Calculated properties

- Mn5GeB2 in I4/mcm: DFT-r2SCAN density ρ 7.15 g/cm^3, energy above the convex hull of competing phases 53 meV atom⁻¹, cohesive energy E_c 4.31 eV atom⁻¹, total DOS at the Fermi energy 0.57 per eV per atom
- trigonal SbS in P-3m1: r2SCAN+rVV10 density ρ 4.95 g/cm^3, energy above the convex hull of competing phases 79 meV atom⁻¹, cohesive energy E_c 3.12 eV atom⁻¹, total DOS at the Fermi energy 0.04 per eV per atom
- tetragonal Sc5CS4 in I4/m: DFT-r2SCAN density ρ 3.60 g/cm^3, energy above the convex hull of competing phases 23 meV atom⁻¹, cohesive energy E_c 5.86 eV atom⁻¹, total DOS at the Fermi energy 0.44 per eV per atom
- triclinic Fe7Al12 in P-1: DFT-r2SCAN density ρ 4.63 g/cm^3, energy above the convex hull of competing phases 23 meV atom⁻¹, cohesive energy E_c 4.22 eV atom⁻¹, total DOS at the Fermi energy 0.38 per eV per atom
- wolframite-type iron(III) niobate: DFT-r2SCAN density ρ 5.40 g/cm^3, energy above the convex hull of competing phases -2 meV atom⁻¹, cohesive energy E_c 6.13 eV atom⁻¹
- tetragonal palladium sulfide: DFT-r2SCAN density ρ 6.61 g/cm^3, energy above the convex hull of competing phases -128 meV atom⁻¹, cohesive energy E_c 3.99 eV atom⁻¹ [observed: density = 6.6 g/cm³ (tetragonal, 298.15 K), cohesive energy = 3.8 eV per atom]
- orthorhombic lanthanum indate: DFT-r2SCAN density ρ 7.12 g/cm^3, energy above the convex hull of competing phases -31 meV atom⁻¹, cohesive energy E_c 5.77 eV atom⁻¹
- hexagonal YV6Sn4Sb2 in P6/mmm, without spin polarization: DFT-r2SCAN density ρ 7.73 g/cm^3, cohesive energy E_c 4.13 eV atom⁻¹, total DOS at the Fermi energy 0.92 per eV per atom
- triclinic Mg5O2(AsO4)2 in P-1, without spin polarization: r2SCAN+U+rVV10 density ρ 3.71 g/cm^3
- ZnInAsTe in R3m: r2SCAN+rVV10 density ρ 5.64 g/cm^3, energy above the convex hull of competing phases 10 meV atom⁻¹, cohesive energy E_c 2.91 eV atom⁻¹
- tetragonal CaCo2Ge2 in I4/mmm: DFT-r2SCAN density ρ 6.13 g/cm^3, energy above the convex hull of competing phases -53 meV atom⁻¹, cohesive energy E_c 4.25 eV atom⁻¹, total DOS at the Fermi energy 0.29 per eV per atom
- Mg(BF4)F in C2/c: DFT-r2SCAN density ρ 2.66 g/cm^3, energy above the convex hull of competing phases 16 meV atom⁻¹, cohesive energy E_c 5.15 eV atom⁻¹
- orthorhombic MgCoGa in Imma: DFT-PBEsol density ρ 5.94 g/cm^3, energy above the convex hull of competing phases -1 meV atom⁻¹, total DOS at the Fermi energy 0.72 per eV per atom
- orthorhombic CdGaSbS in Pmn2_1: r2SCAN+rVV10 density ρ 5.24 g/cm^3, energy above the convex hull of competing phases 17 meV atom⁻¹, cohesive energy E_c 3.04 eV atom⁻¹
- orthorhombic HfIrZn in Cmcm: DFT-r2SCAN density ρ 14.43 g/cm^3, energy above the convex hull of competing phases -95 meV atom⁻¹, cohesive energy E_c 5.81 eV atom⁻¹, total DOS at the Fermi energy 0.34 per eV per atom
- monoclinic BaAlBO4 in Cm: r2SCAN+rVV10 density ρ 4.23 g/cm^3, energy above the convex hull of competing phases 33 meV atom⁻¹, cohesive energy E_c 6.51 eV atom⁻¹
- MgRhGe2 in Cmcm: DFT-r2SCAN density ρ 6.84 g/cm^3, energy above the convex hull of competing phases 43 meV atom⁻¹, cohesive energy E_c 4.14 eV atom⁻¹, total DOS at the Fermi energy 0.33 per eV per atom
- monoclinic Sr2FeTaO6 in P2_1/c: r2SCAN+U density ρ 6.73 g/cm^3, energy above the convex hull of competing phases -48 meV atom⁻¹
- rhombohedral copper chromium disulfide (CuCrS2) in R3m: DFT-r2SCAN density ρ 4.57 g/cm^3, energy above the convex hull of competing phases 10 meV atom⁻¹, cohesive energy E_c 4.09 eV atom⁻¹
- hexagonal CeMgGa in P-62m: DFT-r2SCAN density ρ 5.24 g/cm^3, energy above the convex hull of competing phases -50 meV atom⁻¹, cohesive energy E_c 3.33 eV atom⁻¹, total DOS at the Fermi energy 0.14 per eV per atom
- orthorhombic cesium tetrafluorobromate (CsBrF4) in Immm: r2SCAN+rVV10 density ρ 4.26 g/cm^3, energy above the convex hull of competing phases -60 meV atom⁻¹, cohesive energy E_c 2.77 eV atom⁻¹
- monoclinic calcium pyrotantalate (Ca2Ta2O7) in P2_1: DFT-r2SCAN density ρ 6.55 g/cm^3, energy above the convex hull of competing phases -9 meV atom⁻¹, cohesive energy E_c 6.96 eV atom⁻¹
- orthorhombic Ba3Fe2O6 in Cmce: r2SCAN+U density ρ 5.27 g/cm^3, energy above the convex hull of competing phases 74 meV atom⁻¹
- X2-yttrium orthosilicate: DFT-r2SCAN density ρ 4.43 g/cm^3, energy above the convex hull of competing phases -36 meV atom⁻¹, cohesive energy E_c 7.04 eV atom⁻¹ [observed: density = 4490 kg/m³, or 4.49 g/cm³ (I2/a setting)]